Simulation summary

We ran r2SCAN meta-GGA on tetragonal Ba2ScPd4Sn3 (P-4m2) and found that its cell length a is 4.664 Å and its length of lattice vector c is 11.21 Å.
When tetragonal Y5SbBi4 (I4/m) is calculated with MACE-MPA-0 (machine-learned potential), the Hill-averaged shear modulus GH is 31.07 GPa, the polycrystalline Young's modulus (Hill) is 77.88 GPa, the elastic tensor component C11 is 112.3 GPa, the elastic tensor component C12 is 28.73 GPa, the elastic tensor component C13 is 17.04 GPa and the elastic tensor component C33 is 123.9 GPa.
When a Re-on-Sr substitution (Re_{Sr}) in infinite-layer SrCuO2 (P4/mmm) (1/8 substitution) is calculated with r2SCAN meta-GGA, the substitution energy is 5.09 eV.
When triclinic ZnTiO3(100) surface (P-1) (film thickness 9.9 Å) is calculated with TM, the electron affinity (EA) is 3.08 eV.
When hexagonal Y3PdZn3Ge2(10-10) surface (P-62m) (film thickness 5.9 Å) is calculated with r2SCAN meta-GGA, the surface energy σ is 1.45 J/m2.
We ran r2SCAN+rVV10 on the neutral In self-interstitial (In_{i}) in monoclinic ordered In0.625Ga0.375As (Pm) (cell size N_atoms = 32) and found that its calculated HOMO-LUMO gap is 0.000 eV.
We ran r2SCAN+D3(BJ) on orthorhombic Mg3VO4 (Cmmm) and found that its maximum local spin moment is 2.312 Bohr magnetons.
When cubic LaAg5 (F-43m) is calculated with OFR2, the mean density of states in a window of roughly ±0.4 eV centred on EF is 0.509 states/eV per atom.